Calculated properties

trigonal Ba₁₀(PO₄)₆S [No. 147] was studied in r2SCAN meta-GGA, where its vibrational free energy at 50 K equals 72 meV/atom, its vibrational free energy at 100 K equals 69 meV/atom, its vibrational free energy at 200 K equals 56 meV/atom, its vibrational free energy at 298 K equals 34 meV/atom, its vibrational free energy at 600 K equals -66 meV/atom and its vibrational free energy at 1000 K equals -252 meV/atom.

hexagonal ordered InSe₀.₇₅S₀.₂₅ [No. 186] was studied in r²SCAN+rVV10, where its vibrational free energy at 50 K equals 25 meV/atom, its vibrational free energy at 100 K equals 19 meV/atom, its vibrational free energy at 200 K equals -6 meV/atom, its vibrational free energy at 298 K equals -42 meV/atom, its vibrational free energy at 600 K equals -197 meV/atom and its vibrational free energy at 1000 K equals -461 meV/atom.

Nd2SnS5 [Pbam] was studied in r2SCAN meta-GGA, where its vibrational free energy at 50 K equals 35 meV/atom, its vibrational free energy at 100 K equals 31 meV/atom, its vibrational free energy at 200 K equals 14 meV/atom, its vibrational free energy at 298 K equals -14 meV/atom, its vibrational free energy at 600 K equals -141 meV/atom and its vibrational free energy at 1000 K equals -369 meV/atom.

ScGaAl2O6 [C2/c] was studied in r2SCAN meta-GGA, where its vibrational free energy at 50 K equals 81 meV/atom, its vibrational free energy at 100 K equals 81 meV/atom, its vibrational free energy at 200 K equals 75 meV/atom, its vibrational free energy at 298 K equals 63 meV/atom, its vibrational free energy at 600 K equals -6 meV/atom and its vibrational free energy at 1000 K equals -151 meV/atom.

Within r²SCAN+rVV10, rhombohedral TaNSe [No. 166] is found to have a vibrational free energy at 50 K of 55 meV/atom, a vibrational free energy at 100 K of 52 meV/atom, a vibrational free energy at 200 K of 40 meV/atom, a vibrational free energy at 298 K of 18 meV/atom, a vibrational free energy at 600 K of -86 meV/atom and a vibrational free energy at 1000 K of -280 meV/atom.

Within r2SCAN meta-GGA, trigonal Li₃SmSb₂ [No. 164] is found to have a vibrational free energy at 50 K of 36 meV/atom, a vibrational free energy at 100 K of 33 meV/atom, a vibrational free energy at 200 K of 14 meV/atom, a vibrational free energy at 298 K of -14 meV/atom, a vibrational free energy at 600 K of -143 meV/atom and a vibrational free energy at 1000 K of -373 meV/atom.

orthorhombic CuGeON [No. 26] was studied in r2SCAN meta-GGA, where its vibrational free energy at 50 K equals 72 meV/atom, its vibrational free energy at 100 K equals 70 meV/atom, its vibrational free energy at 200 K equals 60 meV/atom, its vibrational free energy at 298 K equals 42 meV/atom, its vibrational free energy at 600 K equals -46 meV/atom and its vibrational free energy at 1000 K equals -217 meV/atom.

orthorhombic CsK₂AuO₂ [No. 62] was studied in r2SCAN meta-GGA, where its vibrational free energy at 50 K equals 31 meV/atom, its vibrational free energy at 100 K equals 25 meV/atom, its vibrational free energy at 200 K equals 0.0 meV/atom, its vibrational free energy at 298 K equals -34 meV/atom, its vibrational free energy at 600 K equals -184 meV/atom and its vibrational free energy at 1000 K equals -440 meV/atom.

Within r2SCAN meta-GGA, cubic Ba₂YAuO₆ [No. 225] is found to have a vibrational free energy at 50 K of 54 meV/atom, a vibrational free energy at 100 K of 52 meV/atom, a vibrational free energy at 200 K of 38 meV/atom, a vibrational free energy at 298 K of 17 meV/atom, a vibrational free energy at 600 K of -89 meV/atom and a vibrational free energy at 1000 K of -285 meV/atom.

cubic Fr₂LiCeBr₆ [No. 225] was studied in r²SCAN+U, where its vibrational free energy at 50 K equals 13 meV/atom, its vibrational free energy at 100 K equals 1 meV/atom, its vibrational free energy at 200 K equals -37 meV/atom, its vibrational free energy at 298 K equals -86 meV/atom, its vibrational free energy at 600 K equals -283 meV/atom and its vibrational free energy at 1000 K equals -604 meV/atom.

orthorhombic BiMg₂IrO₈ [No. 65] was studied in r2SCAN meta-GGA, where its vibrational free energy at 50 K equals 71 meV/atom, its vibrational free energy at 100 K equals 69 meV/atom, its vibrational free energy at 200 K equals 61 meV/atom, its vibrational free energy at 298 K equals 46 meV/atom, its vibrational free energy at 600 K equals -35 meV/atom and its vibrational free energy at 1000 K equals -198 meV/atom.

BaV10O15 [Cmce] was studied in r²SCAN+U, where its vibrational free energy at 50 K equals 69 meV/atom, its vibrational free energy at 100 K equals 69 meV/atom, its vibrational free energy at 200 K equals 62 meV/atom, its vibrational free energy at 298 K equals 48 meV/atom, its vibrational free energy at 600 K equals -29 meV/atom and its vibrational free energy at 1000 K equals -186 meV/atom.

tetragonal Rb₂NaMnF₆ [No. 139] was studied in r²SCAN+U, where its vibrational free energy at 50 K equals 41 meV/atom, its vibrational free energy at 100 K equals 37 meV/atom, its vibrational free energy at 200 K equals 21 meV/atom, its vibrational free energy at 298 K equals -5 meV/atom, its vibrational free energy at 600 K equals -126 meV/atom and its vibrational free energy at 1000 K equals -346 meV/atom.

monoclinic YMoN₃ [No. 15] was studied in r2SCAN meta-GGA, where its vibrational free energy at 50 K equals 73 meV/atom, its vibrational free energy at 100 K equals 71 meV/atom, its vibrational free energy at 200 K equals 62 meV/atom, its vibrational free energy at 298 K equals 46 meV/atom, its vibrational free energy at 600 K equals -40 meV/atom and its vibrational free energy at 1000 K equals -207 meV/atom.

rhombohedral InTe [No. 160] was studied in r²SCAN+rVV10, where its vibrational free energy at 50 K equals 18 meV/atom, its vibrational free energy at 100 K equals 10 meV/atom, its vibrational free energy at 200 K equals -21 meV/atom, its vibrational free energy at 298 K equals -63 meV/atom, its vibrational free energy at 600 K equals -237 meV/atom and its vibrational free energy at 1000 K equals -528 meV/atom.

orthorhombic CaSn₂O₅ [No. 63] was studied in r2SCAN meta-GGA, where its vibrational free energy at 50 K equals 66 meV/atom, its vibrational free energy at 100 K equals 64 meV/atom, its vibrational free energy at 200 K equals 55 meV/atom, its vibrational free energy at 298 K equals 39 meV/atom, its vibrational free energy at 600 K equals -47 meV/atom and its vibrational free energy at 1000 K equals -217 meV/atom.

Cu6TaNbS8 [P-4m2] was studied in r2SCAN meta-GGA, where its vibrational free energy at 50 K equals 38 meV/atom, its vibrational free energy at 100 K equals 35 meV/atom, its vibrational free energy at 200 K equals 18 meV/atom, its vibrational free energy at 298 K equals -9 meV/atom, its vibrational free energy at 600 K equals -134 meV/atom and its vibrational free energy at 1000 K equals -357 meV/atom.

orthorhombic Hg(NH₂)Cl [No. 51] was studied in r²SCAN+rVV10, where its vibrational free energy at 50 K equals 158 meV/atom, its vibrational free energy at 100 K equals 154 meV/atom, its vibrational free energy at 200 K equals 139 meV/atom, its vibrational free energy at 298 K equals 118 meV/atom, its vibrational free energy at 600 K equals 26 meV/atom and its vibrational free energy at 1000 K equals -141 meV/atom.

orthorhombic BaZn₂Si₂O₇ [No. 63] was studied in r2SCAN meta-GGA, where its vibrational free energy at 50 K equals 78 meV/atom, its vibrational free energy at 100 K equals 76 meV/atom, its vibrational free energy at 200 K equals 65 meV/atom, its vibrational free energy at 298 K equals 48 meV/atom, its vibrational free energy at 600 K equals -39 meV/atom and its vibrational free energy at 1000 K equals -207 meV/atom.

Within r²SCAN+U, trigonal SrMnIrO₆ [No. 149] is found to have a vibrational free energy at 50 K of 69 meV/atom, a vibrational free energy at 100 K of 68 meV/atom, a vibrational free energy at 200 K of 59 meV/atom, a vibrational free energy at 298 K of 42 meV/atom, a vibrational free energy at 600 K of -42 meV/atom and a vibrational free energy at 1000 K of -210 meV/atom.

Within r2SCAN meta-GGA, CuZnP2O7 [P-1] is found to have a vibrational free energy at 50 K of 90 meV/atom, a vibrational free energy at 100 K of 89 meV/atom, a vibrational free energy at 200 K of 81 meV/atom, a vibrational free energy at 298 K of 67 meV/atom, a vibrational free energy at 600 K of -8 meV/atom and a vibrational free energy at 1000 K of -158 meV/atom.

Within r2SCAN meta-GGA, rhombohedral Ti₂Ru₃As₂ [No. 160] is found to have a vibrational free energy at 50 K of 38 meV/atom, a vibrational free energy at 100 K of 36 meV/atom, a vibrational free energy at 200 K of 22 meV/atom, a vibrational free energy at 298 K of -2 meV/atom, a vibrational free energy at 600 K of -118 meV/atom and a vibrational free energy at 1000 K of -331 meV/atom.

Within r2SCAN meta-GGA, orthorhombic K₂CuF₄ [No. 64] is found to have a vibrational free energy at 50 K of 38 meV/atom, a vibrational free energy at 100 K of 35 meV/atom, a vibrational free energy at 200 K of 18 meV/atom, a vibrational free energy at 298 K of -9 meV/atom, a vibrational free energy at 600 K of -133 meV/atom and a vibrational free energy at 1000 K of -356 meV/atom.

Within r²SCAN+U, hexagonal Ba₃NiSb₂O₉ [No. 194] is found to have a vibrational free energy at 50 K of 56 meV/atom, a vibrational free energy at 100 K of 53 meV/atom, a vibrational free energy at 200 K of 40 meV/atom, a vibrational free energy at 298 K of 19 meV/atom, a vibrational free energy at 600 K of -84 meV/atom and a vibrational free energy at 1000 K of -277 meV/atom.